Task: estimate the HSE06-D3(BJ)//r2SCAN+rVV10 result for the ligand transfer F* + Hhfac → hfac* + HF, which hands hfac to a top Zn atom (originally bonded to 4 F and 1 O) on fluorinated wurtzite ZnO(10-10), with 11.9 F per nm² (1.34 nm² cell) (remark: not checked against measurements; the surface is metastable, as it has a lower form).
Answer: adsorption energy before reaction (negative if bound) -0.69 eV, reaction energy ΔE = E(separated products) − E(separated reactants) -0.26 eV, reaction energy with products still adsorbed, relative to the separated reactants -0.51 eV and desorption energy of the product molecule 0.25 eV

Q: What does r2SCAN+rVV10 give for the reaction N-AlMeCl* + H → N-AlCl(CH2)* + H2 (hydrogen abstraction by a radical; following N-H* + AlMe2Cl → N-AlMeCl* + CH4; the grafted Al is bonded to one N and one NH2 of the surface) on AlN(10-10), with one NH2 on each top Al and one H on each top N (0.93 nm² cell) (remark: not checked against measurements; no other adsorption site was searched)?
A: The reactant adsorption energy (negative if bound) is -0.19 eV.